Within SevenNet-0 (machine-learned potential), Nb4Ni4SiGe3 (space group I4mm) (under uniaxial strain of +1.5% in the [110] direction) is found to have a min. optical phonon freq. at Γ (imag. as negative) of 53.57 cm⁻¹. Cu3Co4Ge2 (space group P-3m1) was studied in HISS, where its DOS within ~0.2 eV of EF equals 0.224 states/eV per atom, its spin polarization near EF equals -13.20 % and its maximum local spin moment equals 1.967 Bohr magnetons. Within optB88-vdW+U, ScMn2Si2 (space group I4/mmm) (keeping the ErMn2Si2 lattice) is found to have a DOS within ~0.2 eV of EF of 0.603 states/eV per atom, a spin polarization near EF of -6.26 % and a maximum local spin moment of 1.818 Bohr magnetons. Within r²SCAN+SOC, InGa4AlP6 (space group P3m1) is found to have a direction-averaged hole mass mh (harmonic mean) of 0.350 mₑ. V4AuAlC2 (space group P-6m2) was studied in PET-OMat-S (machine-learned potential), where its bulk modulus equals 168 GPa. Within MACE-MPA-0 (machine-learned potential), PdP2S6 (space group Pmna) is found to have a highest Gamma-point phonon wavenumber of the calculated cell of 513.4 cm⁻¹. Within PET-MAD-S 1.6 (machine-learned potential), Al2S2Se (space group Immm) is found to have a min. optical phonon freq. at Γ (imag. as negative) of 70.94 cm⁻¹. Within HSE06, ScMo5 (space group C2/m) (pressure: 3 GPa) is found to have an atomic volume of 15.8 Å^3/atom. Within BLYP+D3, cubic Ca2Sn (space group Fm-3m) (+1% uniaxial strain along [001]) is found to have an atomic volume of 34.7 Å^3/atom. ordered Ga0.25Al0.75N (space group Cm) (biaxial ε∥ = -0.5%, (001) plane) was studied in r²SCAN, where its atomic volume equals 10.6 Å^3/atom. Ca2Ga2Se5 (space group P-3m1) was studied in PET-MAD-S 1.6+D3(BJ) (machine-learned potential), where its formation energy from the elements equals -1.38 eV/atom. Co4PtAl5 (space group P4/mmm) was studied in r²SCAN-L, where its formation energy from the elements equals -0.65 eV/atom.